Simulation summary

compound  space group  system  theory  remark  result
Hf5C4O  R-3m, no. 166  ε_[11-20] = -3%, uniaxial  r2SCAN+D3(BJ)-ATM+SOC  -  density of states within about 0.2 eV of the Fermi level 0.269 states/eV per atom
tetragonal TiIr  -  ε_[001] = -1.6%, uniaxial  HSE06  -  density of states within about 0.2 eV of the Fermi level 0.603 states/eV per atom; mean Fermi velocity 5.561 10⁵ m/s; uniaxial stress, positive in tension -3.863 GPa
Ir2Ag3  R-3m, no. 166  -  PBEsol  -  density of states within about 0.2 eV of the Fermi level 0.941 states/eV per atom
NbW2S3Se3  P3m1  -  HSE06+D3(BJ)  -  density of states within about 0.2 eV of the Fermi level 0.204 states/eV per atom
MgSc3N  Cmmm  -  BEEF-vdW  doubtful: the average over energy may be far from the value at the Fermi level itself, and can even change the other way  density of states within about 0.2 eV of the Fermi level 0.871 states/eV per atom
WRu3NiSi5  P4mm  -  HSE06  -  density of states within about 0.2 eV of the Fermi level 0.363 states/eV per atom
Ge2SiC  R-3m, no. 166  at p = 2 GPa  rev-vdW-DF2  -  density of states within about 0.2 eV of the Fermi level 0.241 states/eV per atom
Co2AgNi  P4/mmm  -  LDA  -  density of states within about 0.2 eV of the Fermi level 1.468 states/eV per atom; spin polarisation near the Fermi level -78.90 %; largest spin moment on one atom 1.639 μB